Q: What does DFT-PBE give for orthorhombic AgS [Cmcm] (wavelength: 633, thickness: 10)?
A: The plasma energy (minimum over polarisation directions) is 0.91 eV, the width of the transparency window above the lowest plasmon is 0.00 eV, the reflectance at 633 nm is 19 %, the quasi-static Q_LSPR (−ε_1/ε_2) at 633 nm is 0.00, the CIE L* is 47 and the colour coordinate a* is 4.

Q: What does r2SCAN+rVV10 give for tetragonal Ga3Sr [I41/amd] (wavelength: 633, thickness: 10)?
A: The plasma energy (minimum over polarisation directions) is 1.38 eV, the reflectance at 633 nm is 59 %, the quasi-static Q_LSPR (−ε_1/ε_2) at 633 nm is 0.00, the CIE L* is 81, the colour coordinate a* is 0.00 and the CIELAB b* is 4.

Task: estimate the DFT-r2SCAN result for cubic GaTa3 [Pm-3n] (wavelength: 633, thickness: 10).
Answer: plasma energy (minimum over polarisation directions) 4.86 eV, reflectance at 633 nm 56 %, quasi-static Q_LSPR (−ε_1/ε_2) at 633 nm 0.00, CIE L* 81, colour coordinate a* -3 and CIELAB b* 2

Task: estimate the DFT-PBEsol result for cubic Rh7Ti [Fm-3m] (wavelength: 800, thickness: 10).
Answer: plasma energy (minimum over polarisation directions) 6.96 eV, reflectance at 800 nm 79 %, quasi-static Q_LSPR (−ε_1/ε_2) at 800 nm 0.68, CIE L* 90, colour coordinate a* 0.00 and CIELAB b* 3

Task: estimate the r2SCAN+rVV10 result for Cs2AgBr4 [I4/mmm].
Answer: plasma energy (minimum over polarisation directions) 0.37 eV, solar absorptivity of a planar surface 77 %, quasi-static Q_LSPR (−ε_1/ε_2) at 633 nm 0.00, reflectance at 633 nm 7 % and reflectance difference between polarizations at 633 nm 10 points

Task: estimate the r2SCAN+rVV10 result for monoclinic CuKI4 [Cm].
Answer: plasma energy (minimum over polarisation directions) 0.12 eV, solar absorptivity of a planar surface 63 %, quasi-static Q_LSPR (−ε_1/ε_2) at 633 nm 0.30 and reflectance at 633 nm 36 %

Q: What does DFT-PBEsol give for rhombohedral Ti2LiB2H2 [R-3m] (wavelength: 633, thickness: 10)?
A: The plasma energy (minimum over polarisation directions) is 2.79 eV, the reflectance at 633 nm is 48 %, the quasi-static Q_LSPR (−ε_1/ε_2) at 633 nm is 0.05, the CIE L* is 71, the colour coordinate a* is 5 and the CIELAB b* is 5.

Task: estimate the DFT-PBEsol result for rhombohedral CuNiSrGe [R3m] (wavelength: 633, thickness: 10).
Answer: plasma energy (minimum over polarisation directions) 2.00 eV, reflectance at 633 nm 57 %, quasi-static Q_LSPR (−ε_1/ε_2) at 633 nm 0.50, CIE L* 73, colour coordinate a* 8 and CIELAB b* 6

Task: estimate the r2SCAN+D4 result for orthorhombic Zr2Se3 [Immm].
Answer: plasma energy (minimum over polarisation directions) 2.62 eV, quasi-static Q_LSPR (−ε_1/ε_2) at 633 nm 0.00, reflectance at 633 nm 21 % and solar absorptivity of a planar surface 53 %

Task: estimate the DFT-PBEsol result for trigonal Hf4CN2S2 [P-3m1] (wavelength: 633, thickness: 10).
Answer: plasma energy (minimum over polarisation directions) 1.45 eV, width of the transparency window above the lowest plasmon 0.00 eV, reflectance at 633 nm 44 %, quasi-static Q_LSPR (−ε_1/ε_2) at 633 nm 0.00, CIE L* 63 and colour coordinate a* 10

Q: What does DFT-PBEsol give for cubic ReHf [Pm-3m] (wavelength: 800, thickness: 10)?
A: The plasma energy (minimum over polarisation directions) is 7.79 eV, the reflectance at 800 nm is 79 %, the quasi-static Q_LSPR (−ε_1/ε_2) at 800 nm is 1.82, the CIE L* is 69, the colour coordinate a* is 1 and the CIELAB b* is -9.

Q: What does r2SCAN+rVV10 give for K2Hf3Se3S3 [Cm] (wavelength: 633, thickness: 10)?
A: The plasma energy (minimum over polarisation directions) is 0.74 eV, the width of the transparency window above the lowest plasmon is 0.82 eV, the reflectance at 633 nm is 14 %, the quasi-static Q_LSPR (−ε_1/ε_2) at 633 nm is 0.00, the CIE L* is 52 and the colour coordinate a* is -5.

Task: estimate the DFT-PBEsol result for orthorhombic Bi2AgSrO6 [Cmmm] (wavelength: 633, thickness: 200).
Answer: plasma energy (minimum over polarisation directions) 1.93 eV, second-largest principal plasma energy ħω_p as a fraction of the largest 0.91, reflectance at 633 nm 19 %, quasi-static Q_LSPR (−ε_1/ε_2) at 633 nm 0.00, CIE L* 50 and colour coordinate a* 2

Task: estimate the DFT-PBEsol result for YIr3C [Pm-3m] (wavelength: 633, thickness: 10).
Answer: plasma energy (minimum over polarisation directions) 2.14 eV, reflectance at 633 nm 49 %, quasi-static Q_LSPR (−ε_1/ε_2) at 633 nm 0.00, CIE L* 79, colour coordinate a* -6 and CIELAB b* 0.00

Q: What does DFT-PBEsol give for orthorhombic YLu2S4 [Cmmm] (wavelength: 633, thickness: 10)?
A: The plasma energy (minimum over polarisation directions) is 3.67 eV, the width of the transparency window above the lowest plasmon is 0.99 eV, the reflectance at 633 nm is 12 %, the quasi-static Q_LSPR (−ε_1/ε_2) at 633 nm is 0.00, the CIE L* is 49 and the colour coordinate a* is -3.

Task: estimate the DFT-PBEsol result for tetragonal Pd2CaLi2 [I4/mmm] (wavelength: 633, thickness: 10).
Answer: plasma energy (minimum over polarisation directions) 3.82 eV, reflectance at 633 nm 64 %, quasi-static Q_LSPR (−ε_1/ε_2) at 633 nm 0.69, CIE L* 80, colour coordinate a* 3 and CIELAB b* 8

Q: What does DFT-r2SCAN give for Heusler Pd2ZrAl [Fm-3m]?
A: The plasma energy (minimum over polarisation directions) is 4.64 eV, the solar absorptivity of a planar surface is 46 %, the quasi-static Q_LSPR (−ε_1/ε_2) at 633 nm is 0.00, the reflectance at 633 nm is 38 % and the T_vis (10 nm film) is 38 %.

Task: estimate the DFT-r2SCAN result for triclinic Cs4Br3F2 [P-1].
Answer: plasma energy (minimum over polarisation directions) 0.01 eV, solar absorptivity of a planar surface 77 %, quasi-static Q_LSPR (−ε_1/ε_2) at 633 nm 0.00, reflectance at 633 nm 22 % and T_vis (daylight, 10 nm thick film) 96 %

Q: What does r2SCAN+rVV10 give for trigonal In9Mo2S4 [P-3m1] (wavelength: 633, thickness: 10)?
A: The plasma energy (minimum over polarisation directions) is 1.03 eV, the reflectance at 633 nm is 82 %, the quasi-static Q_LSPR (−ε_1/ε_2) at 633 nm is 1.65, the CIE L* is 89, the colour coordinate a* is 5 and the CIELAB b* is 4.

Task: estimate the DFT-PBEsol result for orthorhombic CdMgCa [Imma] (wavelength: 300, thickness: 10).
Answer: plasma energy (minimum over polarisation directions) 5.18 eV, second-largest principal plasma energy ħω_p as a fraction of the largest 0.93, reflectance at 300 nm 49 %, quasi-static Q_LSPR (−ε_1/ε_2) at 300 nm 0.64, CIE L* 90 and colour coordinate a* -2

Task: estimate the DFT-PBEsol result for cubic PtY4Te3 [Pm-3m] (wavelength: 633, thickness: 10).
Answer: plasma energy (minimum over polarisation directions) 3.63 eV, reflectance at 633 nm 23 %, quasi-static Q_LSPR (−ε_1/ε_2) at 633 nm 0.00, CIE L* 60, colour coordinate a* -12 and CIELAB b* -10

Q: What does DFT-PBE give for cubic ZnPdLi2 [F-43m] (wavelength: 633, thickness: 10)?
A: The plasma energy (minimum over polarisation directions) is 6.38 eV, the reflectance at 633 nm is 76 %, the quasi-static Q_LSPR (−ε_1/ε_2) at 633 nm is 1.62, the CIE L* is 86, the colour coordinate a* is 5 and the CIELAB b* is 9.

Task: estimate the r2SCAN+D4 result for hexagonal HfI3 [P63/mcm].
Answer: plasma energy (minimum over polarisation directions) 0.79 eV, quasi-static Q_LSPR (−ε_1/ε_2) at 633 nm 0.00, reflectance at 633 nm 12 % and solar absorptivity of a planar surface 75 %

Q: What does DFT-r2SCAN give for B19 CdAu (wavelength: 633, thickness: 10)?
A: The plasma energy (minimum over polarisation directions) is 8.68 eV, the reflectance at 633 nm is 79 %, the quasi-static Q_LSPR (−ε_1/ε_2) at 633 nm is 1.26, the CIE L* is 92, the colour coordinate a* is -2 and the CIELAB b* is -1.